When Nb<sub>3</sub>Co<sub>3</sub>Ni<sub>5</sub> in Cm, no. 8 is calculated with r²SCAN, the net magnetic moment μ is 0.2 μB per atom.
When the (11-20) surface of CaZrSb<sub>2</sub> in R-3m, no. 166 (8.4 Å thick film) is calculated with PBE, the surface energy per unit area is 0.8 J m-2.
When Zn<sub>4</sub>Zr<sub>2</sub>SiGeN<sub>8</sub> in P1, no. 1 is calculated with r²SCAN, the electron effective mass is 0.38 m₀.
When a (010)-oriented surface of Cd₃SSeTe in No. 8 (8.8 Å slab) is calculated with HSE06, the electron affinity (EA) is 3.9 eV.
When Sc<sub>4</sub>AlN<sub>5</sub> in I4/mmm, no. 139 is calculated with PBEsol, the cell volume per atom is 11 Å³ per atom.
When the (11-20) surface of CdHgSSe in R3m (4.3 Å film) is calculated with LDA, the ionization potential is 5.9 eV.
We ran PBEsol on a neutral Al vacancy in NbCo2Al in P4/mmm (32-atom cell, from the pure elements) and found that its formation energy is 4.0 eV.
When Ba<sub>2</sub>SbVO<sub>6</sub> in P4/mmm, no. 123 is calculated with vdW-DF-cx, the DOS within ~0.4 eV of E<sub>F</sub> is 0.296 states/eV per atom, the spin polarisation in the vicinity of the Fermi level is 76.38 % and the largest atomic spin magnetic moment is 1.250 μB.
When Y3C2Br in P-3m1 is calculated with LDA, the G<sub>Hill</sub> is 59.49 GPa, the Young's modulus (Voigt–Reuss–Hill average) is 147.8 GPa, the C11 is 202.4 GPa, the C12 is 59.69 GPa, the C13 is 47.12 GPa and the C33 is 156.4 GPa.
When the (010) surface of SrCaSn in Pnma, no. 62 (5.1 Å thick film) is calculated with PBE (remark: doubtful: it includes the strain energy of another functional's geometry), the surface energy per unit area is 0.6 J m-2.
We ran MACE-MPA-0 (machine-learned potential) on Sn(Bi) (site 1 of 2) in Bi₂RuScO₆ in No. 146 (1/6 substitution) and found that its substitution energy E<sub>sub</sub> is -0.1 eV.
When ZnSiSe<sub>3</sub> in R3c, no. 161 is calculated with PBE, the a-axis length is 6.460 Å, the c-axis lattice parameter is 17.37 Å, the calculated density is 5.242 g cm⁻³, the average nearest-neighbor distance ⟨d<sub>NN</sub>⟩ is 2.453 Å and the shortest nearest-neighbor distance is 2.421 Å.
When a sheet of tetradymite-type Bi<sub>2</sub>Se<sub>2</sub>Te (2-layer-thick film) is calculated with r2SCAN+D3(BJ), the ionization potential is 5.7 eV.
When the (100) surface of α-cristobalite-like CO<sub>2</sub> (6.1 Å thick film) is calculated with HSE06@PBE, the electron affinity (EA) is 3.6 eV.
We ran LAK on a neutral I interstitial in wurtzite CuI in P63mc (36-atom cell, I-rich) (remark: doubtful: it includes the strain energy of another functional's geometry) and found that its formation energy is 3.9 eV.
When Ba<sub>4</sub>BiSb in I4mm, no. 107 is calculated with SevenNet-0 (machine-learned potential), the cell volume per atom is 45 Å³ per atom.
When zinc-blende ZnO is calculated with SevenNet-0 (machine-learned potential), the bulk elastic modulus is 129 GPa. In experiments on ZnO (P63mc), the bulk modulus is 139.4 GPa (adiabatic).
When LiAgSe in P21 is calculated with PET-OMat-S (machine-learned potential), the formation energy is -0.6 eV per atom.
We ran r²SCAN on ScAuSi in P-6m2, no. 187 and found that its calculated energy gap is 0.0 eV.
We ran PBE on Au substituting for Mg in MgCd3S4 in R3m (1 in 4) (remark: doubtful: the moment doesn't fit the electron count, so bands are partly filled on this k-mesh) and found that its M<sub>tot</sub> per cell is 0.815 μB and its largest atomic spin magnetic moment is 0.235 μB.
We ran PBEsol on the (110) surface of LiMg2Ag in Fm-3m (4.7 Å film) and found that its DOS within ~0.2 eV of E<sub>F</sub> is 0.569 states/eV per atom.
When a sheet of BiSbSe<sub>3</sub> in R3m, no. 160 (2-layer-thick film) is calculated with HSE06 (remark: doubtful), the electron affinity (EA) is 4.9 eV.
We ran PBEsol on a S-on-N substitution (S<sub>N</sub>) (site 1 of 6) in ScTiN<sub>2</sub> in P3m1, no. 156 (dopant: S, 16.7%) and found that its a-axis length is 3.121 Å, its c-axis lattice parameter is 15.69 Å, its avg. dopant–NN distance (6 neighbors) is 2.537 Å and its ΔV<sub>atom</sub>/V<sub>atom</sub> is 8.840 %.
When Hg<sub>4</sub>ZnTe<sub>5</sub> in R3m, no. 160 is calculated with PBEsol, the formation energy is -0.2 eV per atom.
We ran PBE on the (0001) surface of ilmenite-type ZnSnO3 in R-3 (9.5 Å film) and found that its surface energy per unit area is 0.3 J m-2.
We ran PBEsol on PtNi3 in P4/mmm and found that its net magnetic moment μ is 0.5 μB per atom. Experiment gives Ni0.75Pt0.25 (alloy) a saturation moment per atom of 0.44 μB.
When Ti<sub>2</sub>AgIn in P4mm, no. 99 is calculated with LDA, the DOS within ~0.4 eV of E<sub>F</sub> is 0.941 states/eV per atom.
We ran PET-OMat-S (machine-learned potential) on the (11-20) surface of AlGaN2 in P3m1 (6.3 Å film) and found that its surface energy per unit area is 1.9 J m-2.
When HfZr3Au6In6 in I-42m is calculated with r²SCAN, the DOS within ~0.4 eV of E<sub>F</sub> is 0.590 states/eV per atom and the E<sub>mix</sub> (ref. Zr<sub>2</sub>Au<sub>3</sub>In<sub>3</sub> and Hf<sub>2</sub>Au<sub>3</sub>In<sub>3</sub>, both P-4m2) is 5.888 meV per atom.
When the (111) surface of Cu in Fm-3m, no. 225 (16.4 Å thick film) is calculated with PBEsol, the average nearest-neighbor distance ⟨d<sub>NN</sub>⟩ is 2.512 Å, the vertical distance between the film's topmost and bottommost nuclei is 14.36 Å and the shortest nearest-neighbor distance is 2.507 Å.
When a Ge-on-Al substitution (Ge<sub>Al</sub>) in B2 IrAl (1 of 16 replaced) is calculated with PBEsol, the substitution energy E<sub>sub</sub> is 2.5 eV.
We ran LDA on the (010) surface of WTiSi2 in P-6m2 (7.4 Å film) (remark: doubtful: it includes the strain energy of another functional's geometry) and found that its surface energy per unit area is 2.5 J m-2.